wz-AlN:Zn,Ti with 8.33% Zn and 8.33% Ti as percentages of all cation sites, (0001)-oriented film at +1% biaxial strain, single Al40Zn4Ti4N48 special quasirandom structure, monodomain; DFT (LDA) (remark: the same calculation in r2SCAN+rVV10 missed its lab check); out-of-plane d33,f of a substrate-clamped film 7.62 pm/V
Pca2₁ HfO2 with 6.25% Gd on cation sites, compensated by vacancies on 1.56% of O sites, (111) film, 0% biaxial strain, Hf30Gd2O63 SQS cell, single domain, axis 1 = long axis, axis 3 ∥ P (fluorite reference); DFT-r2SCAN (remark: not checked against measurements); out-of-plane d33,f of a substrate-clamped film -2.25 pm/V
Pca2₁ HfO2 with 3.12% Ba on cation sites, compensated by vacancies on 1.56% of O sites, (001) film, -2% biaxial strain, Hf31BaO63 SQS cell, single domain, axis 1 = long axis, axis 3 ∥ P (fluorite reference); DFT (LDA) (remark: not checked against measurements); out-of-plane d33,f of a substrate-clamped film -2.62 pm/V
wz-AlN:Ca,Zr with 8.33% Ca and 8.33% Zr as percentages of all cation sites, (0001)-oriented film at -2% biaxial strain, single Al40Ca4Zr4N48 special quasirandom structure, monodomain; DFT (LDA) (remark: the same calculation in r2SCAN+rVV10 missed its lab check); out-of-plane d33,f of a substrate-clamped film 4.38 pm/V
Ti-substituted Pca2₁ HfO2, 6.25% of cation sites, (111) film, +2% biaxial strain, Hf30Ti2O64 SQS cell, single domain, axis 1 = long axis, axis 3 ∥ P (fluorite reference); DFT (LDA) (remark: not checked against measurements); out-of-plane d33,f of a substrate-clamped film -0.22 pm/V
Pca2₁ Hf0.5Zr0.5O2 with 6.25% Gd on cation sites, compensated by vacancies on 1.56% of O sites, (111) film, +1% biaxial strain, Hf15Zr15Gd2O63 SQS cell, single domain, axis 1 = long axis, axis 3 ∥ P (fluorite reference); DFT-PBEsol (remark: not checked against measurements); out-of-plane d33,f of a substrate-clamped film -1.25 pm/V
wurtzite GaN with Zn on 16.7% of the cation sites and Si on 16.7% of the cation sites, (0001) film at +2% biaxial strain, one quasi-random Ga32Zn8Si8N48 cell, single domain; DFT-r2SCAN (remark: the same calculation in r2SCAN+rVV10 missed its lab check); out-of-plane d33,f of a substrate-clamped film 2.67 pm/V
Ce-substituted Pca2₁ Hf0.5Zr0.5O2, 6.25% of cation sites, (111) film, 0% biaxial strain, Hf15Zr15Ce2O64 SQS cell, single domain, axis 1 = long axis, axis 3 ∥ P (fluorite reference); DFT-r2SCAN (remark: not checked against measurements); out-of-plane d33,f of a substrate-clamped film -2.91 pm/V
Pca2₁ Hf0.5Zr0.5O2 with 3.12% Sr on cation sites, compensated by vacancies on 1.56% of O sites, (111) film, +1% biaxial strain, Zr16Hf15SrO63 SQS cell, single domain, axis 1 = long axis, axis 3 ∥ P (fluorite reference); DFT-PBEsol (remark: not checked against measurements); out-of-plane d33,f of a substrate-clamped film -1.83 pm/V
Pca2₁ HfO2 with 3.12% Sr on cation sites, compensated by vacancies on 1.56% of O sites, (001) film, 0% biaxial strain, Hf31SrO63 SQS cell, single domain, axis 1 = long axis, axis 3 ∥ P (fluorite reference); r²SCAN+rVV10 (remark: not checked against measurements); out-of-plane d33,f of a substrate-clamped film -3.59 pm/V
Pca2₁ ZrO2 with 6.25% Al on cation sites, compensated by vacancies on 1.56% of O sites, (001) film, 0% biaxial strain, Zr30Al2O63 SQS cell, single domain, axis 1 = long axis, axis 3 ∥ P (fluorite reference); r²SCAN+rVV10 (remark: not checked against measurements); out-of-plane d33,f of a substrate-clamped film -3.79 pm/V
wurtzite AlN with Y on 8.33% of the cation sites, (0001) film at 0% biaxial strain, one quasi-random Al44Y4N48 cell, single domain; DFT-PBEsol (remark: the same calculation in r2SCAN+rVV10 missed its lab check); out-of-plane d33,f of a substrate-clamped film 5.99 pm/V
polar orthorhombic (Pca21) ZrO2 with Ga on 6.25% of the cation sites and compensating vacancies on 1.56% of the O sites, (111) film at +3% biaxial strain, one quasi-random Zr30Ga2O63 cell, single domain, axis 1 the long one and 3 along the polarization as counted from fluorite; r²SCAN+rVV10 (remark: not checked against measurements; the polar phase is strongly distorted); out-of-plane d33,f of a substrate-clamped film 2.08 pm/V
wurtzite-type GaN with indium substituted on 8.33% of the cation sites, (0001)-oriented film at +2% biaxial strain, single Ga44In4N48 special quasirandom structure, monodomain; DFT-PBEsol (remark: the same calculation in r2SCAN+rVV10 missed its lab check); out-of-plane d33,f of a substrate-clamped film 3.20 pm/V
orthorhombic (oIII, Pca2_1) HfO2 with 3.12% of its oxygen sites left vacant without charge compensation, (111) layer strained 0% along both in-plane axes, Hf32O62 cell, single ferroelectric domain, long axis labeled 1, polarized along axis 3 relative to the fluorite structure; DFT (LDA) (remark: not checked against measurements); out-of-plane d33,f of a substrate-clamped film -1.45 pm/V
wurtzite-type AlN with boron substituted on 8.33% of the cation sites, (0001)-oriented film at 0% biaxial strain, single Al44B4N48 special quasirandom structure, monodomain; DFT (LDA) (remark: the same calculation in r2SCAN+rVV10 missed its lab check); out-of-plane d33,f of a substrate-clamped film 4.11 pm/V
wurtzite GaN with Zn on 16.7% of the cation sites and Hf on 16.7% of the cation sites, (0001) film at 0% biaxial strain, one quasi-random Ga32Zn8Hf8N48 cell, single domain; r²SCAN+rVV10 (remark: this method missed its lab check); out-of-plane d33,f of a substrate-clamped film 5.88 pm/V
ZrO2 in the polar orthorhombic Pca2_1 phase, (011) film, equibiaxial strain -3%, single domain, long axis labelled 1, polarization axis labelled 3 with its sense taken from the fluorite parent; DFT-r2SCAN (remark: not checked against measurements); out-of-plane d33,f of a substrate-clamped film -0.96 pm/V
polar orthorhombic (Pca21) ZrO2 with La on 6.25% of the cation sites and compensating vacancies on 1.56% of the O sites, (001) film at 0% biaxial strain, one quasi-random Zr30La2O63 cell, single domain, axis 1 the long one and 3 along the polarization as counted from fluorite; DFT-r2SCAN (remark: not checked against measurements); out-of-plane d33,f of a substrate-clamped film -4.28 pm/V
Pca2₁ ZrO2 with 6.25% In on cation sites, compensated by vacancies on 1.56% of O sites, (001) film, -2% biaxial strain, Zr30In2O63 SQS cell, single domain, axis 1 = long axis, axis 3 ∥ P (fluorite reference); DFT-r2SCAN (remark: not checked against measurements; functionals disagree widely); out-of-plane d33,f of a substrate-clamped film -1.29 pm/V
polar orthorhombic (Pca21) HfO2 with Y on 6.25% of the cation sites and compensating vacancies on 1.56% of the O sites, (001) film at +1% biaxial strain, one quasi-random Hf30Y2O63 cell, single domain, axis 1 the long one and 3 along the polarization as counted from fluorite; r²SCAN+rVV10 (remark: not checked against measurements); out-of-plane d33,f of a substrate-clamped film -4.32 pm/V
Pca2₁ Hf0.5Zr0.5O2 with 18.8% Bi on cation sites, compensated by vacancies on 4.69% of O sites, no applied stress, random alloy modelled by one Hf13Zr13Bi6O61 SQS, single-domain, axis convention: 1 the longest axis, 3 parallel to P on the fluorite-referenced branch; DFT-HSE06 (remark: not checked against measurements); piezoelectric strain coefficient d33,f of a laterally clamped film, along c -0.94 pm/V
wurtzite-type GaN with lutetium substituted on 33.3% of the cation sites, (0001)-oriented film at -1% biaxial strain, single Ga32Lu16N48 special quasirandom structure, monodomain; DFT (LDA) (remark: the same calculation in r2SCAN+rVV10 missed its lab check); out-of-plane d33,f of a substrate-clamped film 5.98 pm/V
polar orthorhombic (Pca21) ZrO2 with N on 3.12% of the anion sites and compensating vacancies on 1.56% of the O sites, (001) layer strained -2% along both in-plane axes, Zr32O61N2 cell, single ferroelectric domain, long axis labeled 1, polarized along axis 3 relative to the fluorite structure; DFT-r2SCAN (remark: not checked against measurements; functionals disagree widely); out-of-plane d33,f of a substrate-clamped film -0.96 pm/V